DFT results

r2SCAN with spin–orbit coupling predicts that trigonal DyH₃ (remark: The undoped crystal's own electrons and holes change the coefficient by 10 μV/K or more up to 10¹⁹ per cm³ at 300 K, up to 10¹⁹ at 600 K and up to 10²⁰ at 900 K, and the second set's often at heavier doping and lower temperature too. Those values hang on the gap, and on giving electrons and holes the same relaxation time. r2SCAN can close a real gap. In the DFT code and without spin-orbit coupling, HSE06 gives these bands a gap of 0.22 eV) has a undoped carriers of each sign (300 K) of 8.5e+18 per cm³, a undoped carriers of each sign (600 K) of 1.8e+19 per cm³ and a undoped carriers of each sign (900 K) of 3.1e+19 per cm³.

HSE06 with spin–orbit coupling predicts that Hg₂SnSe₄ [I4̄] has a undoped carriers of each sign (600 K) of 1.5e+15 per cm³ and a undoped carriers of each sign (900 K) of 6.7e+16 per cm³.

HSE06 with spin–orbit coupling predicts that RuAsTe [P2₁/c] has a undoped carriers of each sign (900 K) of 1.2e+16 per cm³.

r2SCAN with spin–orbit coupling gives MgIn₂SnAs₄ [I4̄2m] (remark: The undoped crystal's own electrons and holes change the coefficient by 10 μV/K or more up to 10¹⁸ per cm³ at 600 K and up to 10¹⁹ at 900 K, and the second set's often at heavier doping and lower temperature too. Those values hang on the gap, and on giving electrons and holes the same relaxation time. r2SCAN usually makes a gap too narrow. HSE06 gives these bands a gap of 0.85 eV) a undoped carriers of each sign (300 K) of 3.9e+13 per cm³, a undoped carriers of each sign (600 K) of 3.2e+16 per cm³ and a undoped carriers of each sign (900 K) of 4.3e+17 per cm³.

r2SCAN with spin–orbit coupling gives BaCaMgAsP [Cmc2₁] (remark: The undoped crystal's own electrons and holes change the coefficient by 10 μV/K or more up to 10¹⁸ per cm³ at 900 K, and the second set's often at heavier doping and lower temperature too. Those values hang on the gap, and on giving electrons and holes the same relaxation time. r2SCAN usually makes a gap too narrow. HSE06 gives these bands a gap of 1.29 eV) a undoped carriers of each sign (600 K) of 1.6e+15 per cm³ and a undoped carriers of each sign (900 K) of 9.5e+16 per cm³.

r2SCAN with spin–orbit coupling predicts that Ga2S3 [R-3m] (remark: The undoped crystal's own electrons and holes change the coefficient by 10 μV/K or more up to 10¹⁹ per cm³ at 600 K and up to 10²⁰ at 900 K, and the second set's often at heavier doping and lower temperature too. Those values, of which some even have their sign reversed, hang on the gap, and on giving electrons and holes the same relaxation time. r2SCAN usually makes a gap too narrow. HSE06 gives these bands a gap of 1.01 eV) has a undoped carriers of each sign (300 K) of 2.2e+15 per cm³, a undoped carriers of each sign (600 K) of 9.5e+17 per cm³ and a undoped carriers of each sign (900 K) of 9.5e+18 per cm³.

HSE06 with spin–orbit coupling gives stannite-type Cu₂MgSnS₄ a undoped carriers of each sign (900 K) of 6.4e+15 per cm³.

r2SCAN with spin–orbit coupling predicts that CaGa₂As₂ [R3̄m] (remark: The undoped crystal's own electrons and holes change the coefficient by 10 μV/K or more up to 10¹⁹ per cm³ at 600 K and up to 10¹⁹ at 900 K, and the second set's often at heavier doping and lower temperature too. Those values hang on the gap, and on giving electrons and holes the same relaxation time. r2SCAN usually makes a gap too narrow. HSE06 gives these bands a gap of 0.38 eV) has a undoped carriers of each sign (300 K) of 1.3e+17 per cm³, a undoped carriers of each sign (600 K) of 2.2e+18 per cm³ and a undoped carriers of each sign (900 K) of 8.2e+18 per cm³.

r2SCAN with spin–orbit coupling predicts that Cd₅ZnO₆ [C2/m] (remark: The undoped crystal's own electrons and holes change the coefficient by 10 μV/K or more up to 10¹⁹ per cm³ at 300 K, up to 10²⁰ at 600 K and up to 10²⁰ at 900 K, and the second set's often at heavier doping and lower temperature too. Those values, of which some even have their sign reversed, hang on the gap, and on giving electrons and holes the same relaxation time. r2SCAN usually makes a gap too narrow. HSE06 gives these bands a gap of 1.02 eV) has a undoped carriers of each sign (300 K) of 4.7e+17 per cm³, a undoped carriers of each sign (600 K) of 8.2e+18 per cm³ and a undoped carriers of each sign (900 K) of 2.6e+19 per cm³.

HSE06 with spin–orbit coupling gives ScSbTe₃ [Pnma] a undoped carriers of each sign (600 K) of 9.7e+15 per cm³ and a undoped carriers of each sign (900 K) of 4.1e+17 per cm³.

r2SCAN with spin–orbit coupling gives β-RuP₄ (remark: The undoped crystal's own electrons and holes change the coefficient by 10 μV/K or more up to 10¹⁸ per cm³ at 900 K, and the second set's often at heavier doping and lower temperature too. Those values hang on the gap, and on giving electrons and holes the same relaxation time. r2SCAN usually makes a gap too narrow. HSE06 gives these bands a gap of 1.92 eV) a undoped carriers of each sign (900 K) of 8.5e+16 per cm³.

HSE06 with spin–orbit coupling predicts that Ag₂HgGeTe₄ [I4̄] has a undoped carriers of each sign (300 K) of 2.9e+15 per cm³, a undoped carriers of each sign (600 K) of 2.4e+17 per cm³ and a undoped carriers of each sign (900 K) of 1.8e+18 per cm³.

r2SCAN with spin–orbit coupling gives Bi₂Ge₃S₆ [R3m] (remark: The undoped crystal's own electrons and holes change the coefficient by 10 μV/K or more up to 10²¹ per cm³ at 300 K, up to 10²¹ at 600 K and up to 10²¹ at 900 K, and the second set's often at heavier doping and lower temperature too. Those values, of which some even have their sign reversed, hang on the overlap, and on giving electrons and holes the same relaxation time. r2SCAN can close a real gap. HSE06 gives these bands no gap) a undoped carriers of each sign (300 K) of 6.3e+20 per cm³, a undoped carriers of each sign (600 K) of 6.6e+20 per cm³ and a undoped carriers of each sign (900 K) of 7.1e+20 per cm³.

r2SCAN with spin–orbit coupling gives stannite CuZn₂InSe₄ (remark: The undoped crystal's own electrons and holes change the coefficient by 10 μV/K or more up to 10¹⁸ per cm³ at 600 K and up to 10¹⁹ at 900 K, and the second set's often at heavier doping and lower temperature too. Those values, of which some even have their sign reversed, hang on the gap, and on giving electrons and holes the same relaxation time. r2SCAN usually makes a gap too narrow. HSE06 gives these bands a gap of 1.37 eV) a undoped carriers of each sign (600 K) of 2.9e+16 per cm³ and a undoped carriers of each sign (900 K) of 5.4e+17 per cm³.

HSE06 with spin–orbit coupling predicts that Ag₂HgGeTeSe₃ [Cm] has a undoped carriers of each sign (300 K) of 2.3e+15 per cm³, a undoped carriers of each sign (600 K) of 2.8e+17 per cm³ and a undoped carriers of each sign (900 K) of 2e+18 per cm³.

HSE06 with spin–orbit coupling predicts that Hg₃SeS₂ [Cmc2₁] has a undoped carriers of each sign (300 K) of 2e+16 per cm³, a undoped carriers of each sign (600 K) of 6.2e+17 per cm³ and a undoped carriers of each sign (900 K) of 2.7e+18 per cm³.